Simulation summary

formula	space group	case	functional	remark	E_f [eV atom⁻¹]
rhombohedral ordered Sn₀.₅Ge₀.₅S	R3̄m, no. 166	-	PBEsol	-	-0.35
B2CS	R3m	-	LDA	doubtful: it includes the strain energy of another functional's geometry	-0.12
orthorhombic ScTaZnAs	Pmmn, no. 59	-	PET-OMAD-S (machine-learned potential)	-	-0.34
tetragonal TaCo₂Al	P4/mmm, no. 123	-	r2SCAN	doubtful: it includes the strain energy of another functional's geometry	-0.31
orthorhombic Cu₄In₃Sn	Pmm2, no. 25	-	MACE-MPA-0 (machine-learned potential)	-	0.03
monoclinic TaNb₅AsP₅	Cm, no. 8	-	AM05	doubtful: it includes the strain energy of another functional's geometry	-1.03
orthorhombic Ag₂Co₂AlGaO₆	Pmm2, no. 25	FM	PBEsol	doubtful: it includes the strain energy of another functional's geometry	-1.15
WAg	R-3m	-	PBEsol	-	0.58